formula	space group	method	result
MgSn$_2$Te$_4$Zn	P2/m	PET-MAD-S 1.6 (machine-learned potential)	VRH shear modulus G 22.76 GPa; E$_{VRH}$ 58.23 GPa; Poisson's ratio (Hill) 0.280; aggregate compressional wave velocity V$_P$ 3.493 km s⁻¹; aggregate shear-wave velocity V$_S$ 1.932 km s⁻¹; θ$_D$^el 209.8 K
ZrFe2Ge	Fm-3m	SevenNet-0 (machine-learned potential)	VRH shear modulus G 27.54 GPa; E$_{VRH}$ 78.52 GPa; c$_{11}$ 203.7 GPa; c$_{12}$ 162.4 GPa; c$_{44}$ 33.40 GPa; Poisson's ratio (Hill) 0.426
In4P2AsSb	P3m1	PET-OMat-S (machine-learned potential)	VRH shear modulus G 19.30 GPa; E$_{VRH}$ 50.94 GPa; c$_{11}$ 74.74 GPa; c$_{12}$ 33.53 GPa; c$_{13}$ 29.30 GPa; c$_{33}$ 90.04 GPa
RbIBr	Cm	r2SCAN	VRH shear modulus G 2.60 GPa; E$_{VRH}$ 7.14 GPa; Poisson's ratio (Hill) 0.374; aggregate compressional wave velocity V$_P$ 1.934 km s⁻¹; aggregate shear-wave velocity V$_S$ 0.868 km s⁻¹
CePt2Al2	P4/nmm	SevenNet-0 (machine-learned potential)	VRH shear modulus G 14.79 GPa; E$_{VRH}$ 42.55 GPa; c$_{11}$ 137.2 GPa; c$_{12}$ 102.3 GPa; c$_{13}$ 110.6 GPa; c$_{33}$ 125.2 GPa
F$_6$GaIn	R$\bar{3}$	SevenNet-l3i5 (machine-learned potential)	VRH shear modulus G 30.12 GPa; E$_{VRH}$ 66.21 GPa; c$_{11}$ 58.90 GPa; c$_{12}$ -11.48 GPa; c$_{13}$ 24.96 GPa; c$_{33}$ 87.76 GPa
Cr$_2$NiSe$_6$Ti	R3	PET-OMat-S (machine-learned potential)	VRH shear modulus G 31.87 GPa; E$_{VRH}$ 83.27 GPa; c$_{11}$ 107.5 GPa; c$_{12}$ 55.52 GPa; c$_{13}$ 52.44 GPa; c$_{33}$ 109.8 GPa
Co$_2$Ga$_4$NiY	R$\bar{3}$m	SevenNet-l3i5 (machine-learned potential)	VRH shear modulus G 34.51 GPa; E$_{VRH}$ 93.53 GPa; c$_{11}$ 193.0 GPa; c$_{12}$ 95.84 GPa; c$_{13}$ 73.72 GPa; c$_{33}$ 127.5 GPa